We ran AM05 on rhombohedral ordered Sr0.5Ca0.5S in #166 and found that its electron effective mass is 0.40 m_0.
We ran BEEF-vdW on Mg2CdZn2O5 in R3m and found that its electron effective mass is 0.22 m_0.
We ran r²SCAN+rVV10 on rhombohedral ordered Ba3Mg0.5Zn0.5Se4 in #155 and found that its electron effective mass is 0.82 m_0.
When SrMn2Cl6 in P-31m is calculated with HSE06, the electron effective mass is 1.43 m_0.
When rhombohedral CaMgSe2 in #166 is calculated with TASK, the electron effective mass is 0.44 m_0.
When trigonal MgCd3Hg2S6 in #156 is calculated with r²SCAN+D3(BJ)-ATM+SOC, the electron effective mass is 0.13 m_0.
When orthorhombic AlGa2B2P5 in #44 is calculated with PBEsol (remark: doubtful: the gap is so narrow that the bands may be inverted), the electron effective mass is 0.32 m_0.
We ran LDA on AlGaPSb in Pmc21 (remark: doubtful: the gap is so narrow that the bands may be inverted) and found that its electron effective mass is 0.14 m_0.
We ran MS1 on cubic ordered Sn0.375Si0.625 in #215 (remark: doubtful) and found that its electron effective mass is 0.19 m_0.
We ran r2SCAN on trigonal Sr3S2Te in #164 and found that its electron effective mass is 0.40 m_0.
We ran PBEsol on orthorhombic ScGaAl3As5 in #44 (remark: doubtful) and found that its electron effective mass is 1.42 m_0.
We ran PBEsol on orthorhombic Sr2Y2AgAuSe6 in #38 and found that its electron effective mass is 0.92 m_0.
When Sc2AsPSe8 in C2 is calculated with HSE06+D3(BJ) (remark: doubtful), the electron effective mass is 0.63 m_0.
We ran PBEsol+U+SOC on CrAlH6 in R-3 and found that its electron effective mass is 0.71 m_0.
We ran r2SCAN on monoclinic CuAg2C3N3S3 in #8 and found that its electron effective mass is 0.59 m_0.
We ran PBEsol on rhombohedral CsIF6 in #166 (remark: doubtful) and found that its electron effective mass is 2.87 m_0.
We ran HSE06 on monoclinic SrN3F in #11 and found that its electron effective mass is 1.20 m_0.
When tetragonal Au2CdI4 in #121 is calculated with PBEsol, the electron effective mass is 0.13 m_0.
We ran TASK on tetragonal Ba2MgTe2Cl2 in #139 and found that its electron effective mass is 0.56 m_0.
We ran PBEsol on monoclinic Rb2LaBiTe2S2 in #10 and found that its electron effective mass is 0.23 m_0.
We ran r2SCAN on orthorhombic Sc2SSe2 in #71 and found that its electron effective mass is 0.46 m_0.
We ran PBEsol on K2NaTa3O9 in P-3m1 and found that its electron effective mass is 0.39 m_0.
We ran OFR2 on SrCaSn in F-43m and found that its electron effective mass is 0.46 m_0.
We ran LDA on rhombohedral PbB2ZrO6 in #148 (remark: doubtful) and found that its electron effective mass is 0.79 m_0.
We ran PBEsol on Ca4NAsTe in Cmcm and found that its electron effective mass is 0.30 m_0.
When monoclinic Ag4SrPbO4 in #5 is calculated with r2SCAN (remark: doubtful), the electron effective mass is 0.71 m_0.
When orthorhombic ordered Cs0.5K0.5Li2As0.5P0.5 in #25 is calculated with LDA, the electron effective mass is 0.27 m_0.
We ran r2SCAN on tetragonal Na2Mg2AsBi in #99 and found that its electron effective mass is 0.12 m_0.
When orthorhombic ordered Rb0.75K0.25BrF in #38 is calculated with r2SCAN, the electron effective mass is 1.26 m_0.
When cubic Na2SrCdCl6 in #225 is calculated with optB88-vdW, the electron effective mass is 0.43 m_0.
We ran r²SCAN+D3(BJ) on triclinic GaAl4PN4 in #1 and found that its electron effective mass is 0.38 m_0.
We ran r2SCAN on rhombohedral Mg2Hg2Zn3Te7 in #160 and found that its electron effective mass is 0.08 m_0.